DFT results

[DFT (PBEsol)] intermetallic VRuFeIn (space group F-43m), same cell size and shape as TaRuFeIn: bulk modulus = 155 GPa
[PET-OMat-S (machine-learned potential)] MgBe₃S₃Se (space group Pmm2), same cell size and shape as CdBe₃S₃Se: bulk modulus = 66 GPa